Computed values

| Compound | Space group | Theory | Result |
|---|---|---|---|
| orthorhombic LaHfRh₂ | Cmcm | r2SCAN meta-GGA | Im ε_inter at ħω = 0.5 eV 59; Im ε_inter at ħω = 0.75 eV 44; Im ε_inter at ħω = 1 eV 35; Im ε_inter at ħω = 1.25 eV 26; Im ε_inter at ħω = 1.5 eV 23; Im ε_inter at ħω = 2 eV 17 |
| orthorhombic Ca₂Cu₅Ga₅ | Pmmm | r2SCAN meta-GGA | Im ε_inter at ħω = 3 eV 10; Im ε_inter at ħω = 5 eV 6.8 |
| Zr6InAl | P4/mmm | r2SCAN meta-GGA | Im ε_inter at ħω = 3 eV 15; Im ε_inter at ħω = 5 eV 5.1 |
| rhombohedral ordered SrMg₁.₅Zn₀.₅ | R3̄m | r2SCAN meta-GGA | Im ε_inter at ħω = 3 eV 5.6; Im ε_inter at ħω = 5 eV 2.3 |
| YMg4Rh | Pmma | r2SCAN meta-GGA | Im ε_inter at ħω = 3 eV 9.8; Im ε_inter at ħω = 5 eV 4.0 |
| SmRh3C | Pm-3m | r2SCAN meta-GGA | Im ε_inter at ħω = 0.5 eV 18; Im ε_inter at ħω = 0.75 eV 22; Im ε_inter at ħω = 1 eV 23; Im ε_inter at ħω = 1.25 eV 23; Im ε_inter at ħω = 1.5 eV 21; Im ε_inter at ħω = 2 eV 21 |
| NiIr8 | I4/mmm | r2SCAN meta-GGA | Im ε_inter at ħω = 0.5 eV 295; Im ε_inter at ħω = 0.75 eV 135; Im ε_inter at ħω = 1 eV 70; Im ε_inter at ħω = 1.25 eV 52; Im ε_inter at ħω = 1.5 eV 45; Im ε_inter at ħω = 2 eV 37 |
| Mg3Pd2In | P4/mmm | r2SCAN meta-GGA | Im ε_inter at ħω = 0.5 eV 118; Im ε_inter at ħω = 0.75 eV 42; Im ε_inter at ħω = 1 eV 21; Im ε_inter at ħω = 1.25 eV 22; Im ε_inter at ħω = 1.5 eV 33; Im ε_inter at ħω = 2 eV 14 |
| tetragonal SrCa₁₄Mg | P4/mmm | r2SCAN meta-GGA | Im ε_inter at ħω = 3 eV 1.7; Im ε_inter at ħω = 5 eV 2.7 |
| NbW7 | P4/mmm | r2SCAN meta-GGA | Im ε_inter at ħω = 3 eV 20; Im ε_inter at ħω = 5 eV 21 |
| Ba6SbS2Cl3 | C2/m | r²SCAN+rVV10 | Im ε_inter at ħω = 3 eV 2.1; Im ε_inter at ħω = 5 eV 3.6 |
| Ca2Pd | Pnma | r2SCAN meta-GGA | Im ε_inter at ħω = 3 eV 5.7; Im ε_inter at ħω = 5 eV 4.4 |